First-principles data

r2SCAN+rVV10 predicts that LaCeGeI2 in P3m1, No. 156 has an average Bader volume per La atom of 24.1 Å^3, an average Bader volume per Ce atom of 23.3 Å^3, an average Bader volume per Ge atom of 37.5 Å^3 and an average Bader volume per I atom of 49.6 Å^3.

r2SCAN with HSE06 band edges gives Gd on Ca's site in cotunnite-type CaH2 in Pnma (in the growth that favours it most) (remark: further charges may be stable) a formation energy (charge +1, Fermi level at VBM) of -2.60 eV and a formation energy (charge 0, Fermi level at VBM) of 1.15 eV.

r2SCAN with spin–orbit coupling predicts that V3Fe8Al in P3m1 has an orbital moment of Al for c-axis magnetisation of -0.002 μB and an orbital moment of Al for a-axis magnetisation of -0.003 μB.

DFT-r2SCAN predicts that Zr$_3$Ir$_2$AuZn$_3$ in P$\bar{6}$2m has a principal component of the electric field gradient at the iridium site of 34.0 ×10²¹ V/m² and an electric field gradient asymmetry η at the iridium nucleus of 0.00.